First-principles data

HSE06 run on monoclinic HfO2, Fe on the Hf site, charge -1, spin 5/2, about C1 symmetry, nucleus: Hf with 7 O at 2.02 to 2.26 Å, 3.81 Å from the atom with the most spin (remark: hardly checked against measurements for such a metal; the isotropic part lacks core polarization) finished: Hf-177 isotropic HFCC = 4.52 MHz, dipolar ¹⁷⁷Hf hyperfine coupling constant T (A∥ = a_iso + 2T) = 0.34 MHz